Calculated properties

Compound; Symmetry; Method; Result
Ca2 O6 Sc1 U1; P21/c, no. 14; r2SCAN+U; "Sc–O nearest-neighbor distance 2.11 angstrom; U–O nearest-neighbor distance 2.14 angstrom; Ca–O nearest-neighbor distance 2.33 angstrom"
Ba1 Fe5 O15 Sr4; Cmmm, no. 65; r2SCAN+U; "modulus of rigidity 100 GPa; modulus of elasticity 249 GPa; Poisson's ratio 0.24; ρ 5.76 g/cm³; bulk modulus 161 GPa; universal elastic anisotropy (AU) 0.08"
Al1 Hf1 Zn11; C2/m, no. 12; r2SCAN; "unscreened Drude plasma energy 5.04 eV; minimum unscreened ħω_p over polarizations 4.76 eV; first (lowest) plasmon energy 13.39 eV; solar absorptance at zero transmittance 36 %; visible light transmittance of a 10 nm film 9 %; spectral width of the hyperbolic regime 0.00 eV"
SrCaPd2In4; Amm2; r2SCAN; "principal component of the electric field gradient at the strontium site 4.65 ×10²¹ V/m²; Sr quadrupolar asymmetry parameter ηQ 0.44; magnitude of the Sr quadrupole coupling constant 34.3 MHz; highest NQR transition frequency for Sr 5.62 MHz; principal component of the electric field gradient at the calcium site 2.64 ×10²¹ V/m²; Ca quadrupolar asymmetry parameter ηQ 0.80"
RbCdTiCl6; Cc; HSE06; calculated direct band gap 2.73 eV
Br6 In1 Tl2 Y1; R3, no. 146; r2SCAN+rVV10; "principal component of the electric field gradient at the yttrium site 0.82 ×10²¹ V/m²; Y quadrupolar asymmetry parameter ηQ 0.00; principal component of the electric field gradient at the indium site 3.56 ×10²¹ V/m²; In quadrupolar asymmetry parameter ηQ 0.00; magnitude of the In quadrupole coupling constant 66.4 MHz; highest NQR transition frequency for In 11.1 MHz"
Cu1 S4 Tl1 Tm2; Cmcm, no. 63; r2SCAN; effective mass of electrons 0.63 m₀
Al1 Mo1 W2; P42/mmc, no. 131; r2SCAN; "⟨q_Bader⟩(W) -0.67 e; ⟨q_Bader⟩(Mo) -0.20 e; ⟨q_Bader⟩(Al) 1.54 e"
In2USnTe4; P2/m; r2SCAN+rVV10; "mean Bader atomic volume of indium 27.6 Å³; mean Bader atomic volume of uranium 24.0 Å³; mean Bader atomic volume of tin 26.2 Å³; mean Bader atomic volume of tellurium 40.0 Å³"
La2 O1 Sc1 Zr1; P4/mmm, no. 123; r2SCAN; "occupation n_4d per Zr atom 2.9; DOS-weighted average of E − EF over occupied Zr 4d states -1.03 eV; occupation n_2p per O atom 4.8; DOS-weighted average of E − EF over occupied O 2p states -5.50 eV"
ScPd2In4; P4/mmm; r2SCAN; atomic volume 20.4 A^3/atom
Sn2 Te1 Ti8; C2/m, no. 12; r2SCAN; magnetic moment per atom 0.00 μB/atom